Calculated properties

formula  symmetry  method  remark  result  observed
monoclinic LaNb<sub>2</sub>O<sub>8</sub>Y  P2, no. 3  SevenNet-l3i5 (machine-learned potential)  -  arithmetic mean of the Voigt and Reuss shear moduli 54.06 GPa; Young's modulus E in the Hill approximation 142.9 GPa; Γ-point frequency of the computational cell's topmost phonon branch 762.3 cm^-1; VRH Poisson's ratio 0.322; longitudinal sound speed in the polycrystalline material 6.063 km s⁻¹; transverse sound velocity v<sub>t</sub> of the polycrystalline aggregate 3.108 km s⁻¹  -
monoclinic N<sub>2</sub>OSiTi  P2<sub>1</sub>, no. 4  GGA-PBE  -  arithmetic mean of the Voigt and Reuss shear moduli 47.22 GPa; Young's modulus E in the Hill approximation 123.6 GPa; Γ-point frequency of the computational cell's topmost phonon branch 928.3 cm^-1; VRH Poisson's ratio 0.308; longitudinal sound speed in the polycrystalline material 7.849 km s⁻¹; transverse sound velocity v<sub>t</sub> of the polycrystalline aggregate 4.130 km s⁻¹  -
monoclinic ordered Ge<sub>1.5</sub>Sn<sub>0.5</sub>SiN<sub>4</sub>  Pm, no. 6  PET-MAD-S 1.6 (machine-learned potential)  -  arithmetic mean of the Voigt and Reuss shear moduli 80.97 GPa; Young's modulus E in the Hill approximation 209.3 GPa; Γ-point frequency of the computational cell's topmost phonon branch 974.4 cm^-1; ΔE<sub>mix</sub> vs. Pm Ge<sub>3</sub>Si<sub>3</sub>N<sub>8</sub> and Pm Ge<sub>3</sub>Sn<sub>3</sub>N<sub>8</sub> 48.73 meV atom⁻¹  -
monoclinic As<sub>2</sub>Ga<sub>6</sub>P<sub>3</sub>Sb  Pm, no. 6  GFN1-xTB (tight binding)  -  arithmetic mean of the Voigt and Reuss shear moduli 32.38 GPa; Young's modulus E in the Hill approximation 82.84 GPa; Γ-point frequency of the computational cell's topmost phonon branch 317.6 cm^-1; VRH Poisson's ratio 0.279; Vickers hardness H<sub>V</sub> from an empirical formula 4.889 GPa; longitudinal sound speed in the polycrystalline material 4.832 km s⁻¹  -
tetragonal S<sub>2</sub>SeTe<sub>3</sub>Zn<sub>6</sub>  P-4m2, no. 115  PET-OMAD-S (machine-learned potential)  -  arithmetic mean of the Voigt and Reuss shear moduli 26.99 GPa; Young's modulus E in the Hill approximation 70.09 GPa; C<sub>11</sub> 105.1 GPa; C<sub>12</sub> 24.50 GPa; C<sub>13</sub> 45.43 GPa; C<sub>33</sub> 80.84 GPa  -
In2Ga6P6SbAs  P1  GFN1-xTB (tight binding)  -  arithmetic mean of the Voigt and Reuss shear moduli 31.76 GPa; Young's modulus E in the Hill approximation 82.67 GPa; Γ-point frequency of the computational cell's topmost phonon branch 347.4 cm^-1; ΔE<sub>mix</sub> vs. P1 InGa<sub>3</sub>P<sub>3</sub>As and P1 InGa<sub>3</sub>P<sub>3</sub>Sb -1.529 meV atom⁻¹; VRH Poisson's ratio 0.302; Vickers hardness H<sub>V</sub> from an empirical formula 4.795 GPa  -
monoclinic ordered Sb<sub>2</sub>Se<sub>1.5</sub>Te<sub>1.5</sub>  Pm, no. 6  PET-OMAD-S+D3(BJ) (machine-learned potential)  -  arithmetic mean of the Voigt and Reuss shear moduli 15.66 GPa; Young's modulus E in the Hill approximation 41.02 GPa; VRH Poisson's ratio 0.310  -
monoclinic zinc metasilicate  C2/m, no. 12  GGA-PBEsol  -  arithmetic mean of the Voigt and Reuss shear moduli 63.92 GPa; Young's modulus E in the Hill approximation 171.5 GPa  -
In2Ga2AlSbAs4  Cm  MACE-MPA-0 (machine-learned potential)  -  arithmetic mean of the Voigt and Reuss shear moduli 25.43 GPa; Young's modulus E in the Hill approximation 66.07 GPa; Γ-point frequency of the computational cell's topmost phonon branch 326.1 cm^-1; ΔE<sub>mix</sub> vs. Cm In<sub>2</sub>Ga<sub>2</sub>AlSb<sub>5</sub> and Cm In<sub>2</sub>Ga<sub>2</sub>AlAs<sub>5</sub> 9.085 meV atom⁻¹; VRH Poisson's ratio 0.299; Vickers hardness H<sub>V</sub> from an empirical formula 3.840 GPa  -
triclinic ordered Sn<sub>0.25</sub>Ge<sub>0.25</sub>Si<sub>0.5</sub>O<sub>2</sub>  P1, no. 1  SevenNet-0+D3(BJ) (machine-learned potential)  -  arithmetic mean of the Voigt and Reuss shear moduli 22.73 GPa; Young's modulus E in the Hill approximation 48.16 GPa; Γ-point frequency of the computational cell's topmost phonon branch 1094 cm^-1; ΔE<sub>mix</sub> vs. P21 GeSiO<sub>4</sub> and P21 SnSiO<sub>4</sub> 6.426 meV atom⁻¹; VRH Poisson's ratio 0.059; longitudinal sound speed in the polycrystalline material 3.710 km s⁻¹  -
Ta3Nb  Cmmm  PET-OMAD-S (machine-learned potential)  -  arithmetic mean of the Voigt and Reuss shear moduli 23.20 GPa; Young's modulus E in the Hill approximation 66.55 GPa; VRH Poisson's ratio 0.434; longitudinal sound speed in the polycrystalline material 3.650 km s⁻¹; transverse sound velocity v<sub>t</sub> of the polycrystalline aggregate 1.246 km s⁻¹; Debye temperature from elastic constants 162.0 K  Nb0.25Ta0.75 (alloy, Im-3m): Debye temperature 260 K
Ni3Ag3Sn2  P-4m2  SevenNet-l3i5 (machine-learned potential)  doubtful: it relaxed to a cell whose proportions differ from the given one's by over 8%  arithmetic mean of the Voigt and Reuss shear moduli 24.23 GPa; Young's modulus E in the Hill approximation 68.13 GPa; C<sub>11</sub> 153.7 GPa; C<sub>12</sub> 103.6 GPa; C<sub>13</sub> 110.8 GPa; C<sub>33</sub> 131.5 GPa  -
TaMo3Ge4Si4  I4mm  MACE-MPA-0 (machine-learned potential)  -  arithmetic mean of the Voigt and Reuss shear moduli 137.4 GPa; Young's modulus E in the Hill approximation 330.3 GPa; C<sub>11</sub> 412.4 GPa; C<sub>12</sub> 59.86 GPa; C<sub>13</sub> 82.60 GPa; C<sub>33</sub> 388.5 GPa  -
Fe2Co6PdPtNi6  I4mm  MACE-MPA-0 (machine-learned potential)  -  arithmetic mean of the Voigt and Reuss shear moduli 95.13 GPa; Young's modulus E in the Hill approximation 245.5 GPa; Γ-point frequency of the computational cell's topmost phonon branch 247.2 cm^-1; ΔE<sub>mix</sub> vs. P4mm FeCo<sub>3</sub>PtNi<sub>3</sub> and P4mm FeCo<sub>3</sub>PdNi<sub>3</sub> -1.340 meV atom⁻¹  -
rhombohedral AlBiO<sub>6</sub>Sc<sub>2</sub>  R3, no. 146  SevenNet-0 (machine-learned potential)  -  arithmetic mean of the Voigt and Reuss shear moduli 60.88 GPa; Young's modulus E in the Hill approximation 161.2 GPa; C<sub>11</sub> 254.5 GPa; C<sub>12</sub> 127.3 GPa; C<sub>13</sub> 104.1 GPa; C<sub>33</sub> 204.8 GPa  -
rhombohedral GdNaSSe  R3m, no. 160  SevenNet-0 (machine-learned potential)  -  arithmetic mean of the Voigt and Reuss shear moduli 20.61 GPa; Young's modulus E in the Hill approximation 52.36 GPa; C<sub>11</sub> 77.20 GPa; C<sub>12</sub> 26.23 GPa; C<sub>13</sub> 21.88 GPa; C<sub>33</sub> 53.76 GPa  -